Calculated properties

Crystal & Space group & Functional & Remark & Compression modulus [GPa] \\
\hline
RbCu₄S₃ & P4/mmm & PET-OMAD-S (machine-learned potential) & - & 49 \\
PtRh₅ & P6̄2m & PET-OMat-S (machine-learned potential) & - & 252 \\
Al₂AsSb & P3m1 & DFT-PBEsol & - & 61 \\
MgHg₃S₄ & P3m1 & DFT-PBEsol & - & 59 \\
Ag₃SbO₄ & P4̄3n & HISS & - & 74 \\
OsSi₂ & P4/mmm & DFT (LDA) & - & 209 \\
HgHfF₆ & R3̄ & hybrid DFT (HSE06) & - & 13 \\
RbBaSbCl₆ & P312 & PET-OMAD-S+D3(BJ) (machine-learned potential) & doubtful: it relaxed to a cell whose proportions differ from the given one's by over 8% & 16 \\
LiLa₂CuO₂Te₂ & P4̄m2 & MACE-MPA-0 (machine-learned potential) & - & 65 \\
BaSrCdSb₂ & Cm & DFT-PBEsol & - & 33 \\
Sc2InAlN4 & P2/m & DFT-PBEsol & - & 212 \\
B₅P₃Sb₂ & R3m & DFT-PBEsol & - & 134 \\